DFT results

PBE0-D3(BJ)/SMD//B3LYP-D4 predicts that the Ge(GeH$_{3}$)(OH)$_{2}$-GeH$_{3}$ + F⁻ reaction in water (Ge-Ge cleavage, Ge cluster model) (no further explicit waters, etchant at 1 mol/L, associative path) (remark: this method missed its lab check; with so few waters the separated reactants lie too high, so the etchant seems too reactive) has a Gibbs energy of the product complex relative to the separated reactants (25 °C) of -1.0 kJ/mol.

ωB97M-V/C-PCM//B3LYP-D4 gives Si–O bond cleavage in Si(OH)$_{2}$F-OSi(OH)$_{3}$ (a cluster model of SiO$_{2}$) by H$_{3}$PO$_{4}$ in aqueous solution (no further explicit waters, etchant at 1 mol/L, associative path) (remark: this method missed its lab check) a Gibbs energy of the product complex relative to the separated reactants (25 °C) of 15.4 kJ/mol.